Simulation summary

| Compound | Symmetry | Theory | Result |
|---|---|---|---|
| YLuO3 | P3m1 | DFT-PBEsol | lattice constant a 3.583 Å; lattice constant c 5.716 Å; density 8.148 g/cm³; mean distance to the nearest neighbour 2.223 Å |
| SrTi3O6 | P4/mmm | DFT-PBEsol | lattice constant a 3.847 Å; lattice constant c 7.664 Å; density 4.792 g/cm³; mean distance to the nearest neighbour 2.062 Å |
| K2MnSi2O6 | C2221 | PBE+U | lattice constant a 6.481 Å; lattice constant b 9.962 Å; lattice constant c 10.65 Å |
| Ni2HgSi | P4/mmm | DFT-PBE | lattice constant a 2.853 Å; lattice constant c 6.672 Å; density 10.58 g/cm³; mean distance to the nearest neighbour 2.501 Å; shortest distance from Ni to its first shell of neighbours 2.384 Å; longest distance from Ni to its first shell of neighbours 2.887 Å |